First-principles data

When Ni_2 adsorbed on TMS-functionalized α-cristobalite SiO2(101) (2.4 O-TMS and 2.4 OH groups per nm²) (lowest-lying isomer found, unreacted with the support) is calculated with r2SCAN+rVV10 (remark: this method missed its lab check; an atom lies within the surface; rests on an intact structure that is metastable against reacting with the surface), the ΔE per atom relative to bulk metal is 2.97 eV and the cluster binding energy per atom with respect to atoms in vacuum (> 0 if bound) is 1.88 eV.

We ran rev-vdW-DF2 on a 6-atom Zn cluster on bare InP(110) (lowest form found, unreacted with the surface) (remark: the same calculation in r2SCAN+rVV10 missed its lab check; the flat form isn't level) and found that its ΔE per atom relative to bulk metal is 0.35 eV, its cluster binding energy per atom with respect to atoms in vacuum (> 0 if bound) is 0.75 eV and its energy required to break up into separate 3- and 3-atom clusters on the surface is -0.21 eV.

When a 4-atom iridium nucleus on the clean monoclinic WO3(001) surface (lowest-lying isomer found, unreacted with the support) is calculated with r2SCAN+rVV10 (remark: this method missed its lab check), the ΔE per atom relative to bulk metal is 2.56 eV, the cluster binding energy per atom with respect to atoms in vacuum (> 0 if bound) is 5.02 eV and the energy required to break up into separate 2- and 2-atom clusters on the surface is 3.43 eV.

When a cluster of 5 Zn atoms on the clean β-Si3N4(0001) surface (lowest-lying isomer found, unreacted with the support) is calculated with r2SCAN+rVV10 (remark: this method missed its lab check; the surface is metastable, as it has a lower form), the ΔE per atom relative to bulk metal is -0.37 eV, the cluster binding energy per atom with respect to atoms in vacuum (> 0 if bound) is 2.06 eV and the energy required to break up into separate 3- and 2-atom clusters on the surface is -0.36 eV.

We ran DFT-PBEsol on a 5-atom Ru cluster on hydroxylated monoclinic HfO2(-111), with 2.3 terminal OH and 2.3 bridging OH per nm² (lowest-lying isomer found, unreacted with the support) (remark: the same calculation in r2SCAN+rVV10 missed its lab check; rests on an intact structure that is metastable against reacting with the surface) and found that its ΔE per atom relative to bulk metal is 2.82 eV, its cluster binding energy per atom with respect to atoms in vacuum (> 0 if bound) is 4.95 eV and its energy required to break up into separate 3- and 2-atom clusters on the surface is 4.48 eV.